Calculated properties

Cu₂GaRh (No. 123) | HSE06 | density of electronic states g(E) within roughly 0.2 eV on either side of the Fermi level: 0.165 states/eV per atom | average vF: 8.601 10⁵ m/s
AlLa₃O (No. 221) | HSE06 | density of electronic states g(E) within roughly 0.2 eV on either side of the Fermi level: 0.385 states/eV per atom